ωB97X-D3(BJ) gives the gas-phase abstraction Ru(cymene)(tmm) + CH3 → Ru(cyclo[C(CH(CH2)(CH3))CHCHC(CH3)CHCH])(tmm) + CH4 (cymene: p-cymene, tmm: trimethylenemethane) a reaction entropy at 298 K and 1 bar of -1.5 J/(mol K) and a zero-point contribution to the reaction enthalpy of 0.3 kJ/mol. ωB97X-D3(BJ) predicts that the reaction of NiCl₂ with Si₂Cl₆ to form Ni(SiCl₃)Cl and SiCl₄ in the gas phase (remark: an atom bridges the metal and another atom in the product) has a reaction entropy at 298 K and 1 bar of 1.9 J/(mol K) and a zero-point contribution to the reaction enthalpy of 1.5 kJ/mol. ωB97X-D3(BJ) gives the protolytic elimination of HCl from W(OH)₃Cl₃ + H₂O to form W(OH)₄Cl₂ in the gas phase a reaction entropy at 298 K and 1 bar of -3.1 J/(mol K) and a zero-point contribution to the reaction enthalpy of -4.4 kJ/mol. ωB97X-D3(BJ) predicts that the gas-phase ligand exchange via proton transfer RuF₅ + (CH₃)₂NNH₂ → Ru(CH₃N(CH₃)NH)F₄ + HF (remark: spin-contaminated; a ground state's spin is unsure) has a reaction entropy at 298 K and 1 bar of -21.6 J/(mol K) and a zero-point contribution to the reaction enthalpy of -8.0 kJ/mol.